| compound | symmetry | theory | result | experimental value |
|---|---|---|---|---|
| TaTi5 | P-1 | r2SCAN | near-Fermi-level density of states (DOS, window half-width ≈ 0.2 eV) 1.416 states/eV per atom | - |
| zinc-blende SrO | F-43m | PBEsol | low-frequency dielectric constant 7.0 | SrO (phase not stated): static permittivity = 13.3 (ceramic, at 1 MHz) |